With ωB97M-V//r2SCAN+rVV10, we obtain for the etch step (*O)3Si(OH) + HF(g) + NH3(g) → (*O)3SiF + H2O(g) + NH3(g) (HF replacing OH, with NH3 as the proton's relay) on amorphous SiO$_2$ with an OH coverage of 4.1 nm⁻² (initial d(Si–O) = 1.60, 1.63, 1.64, 1.64 Å at one Si site, 1.45 nm² supercell) (remark: not checked against measurements; a proton is already shared or passed in the adsorbed state; one patch of a glass that a learned potential made; one site of one small amorphous model; the surface is metastable, as it has a lower form) a co-adsorption energy of both molecules before reaction (negative if bound) of -1.62 eV.